crystal & system & method & remark & result \\
\hline
clean Ru(0001) surface & dichlorobis(cyclopentadienyl)hafnium adsorbed on a full inhibitor layer of aniline (bound by aniline → C6H6N* + ½ H2; 1.9 per nm²), less one molecule per cell,, 10 Pa gas pressure, 1.57 nm² cell & transition-state theory on optB88-vdW//r2SCAN+rVV10 & not checked against measurements; with estimated vibrations & log10 of the equilibrium fractional coverage by the intact molecule at 250 °C, ignoring reactions -1.3 \\
amorphous Si$_{3}$N$_{4}$ film surface with NH$_{2}$ and NH site densities of 4.3 and 4.3 nm⁻², respectively & MoO2Cl2 adsorbed on a full inhibitor layer of methanesulfonic acid (bound by MeSO3H + NH2* → CH3SO3* + NH3; 3.4 per nm²), 10 Pa gas pressure, 1.16 nm² cell & transition-state theory on HSE06-D3(BJ)//r2SCAN+rVV10 & not checked against measurements; one patch of a glass that a learned potential made; the slab has a lower form; with estimated vibrations & log10 of the equilibrium fractional coverage by the intact molecule at 400 °C, ignoring reactions -7.0 \\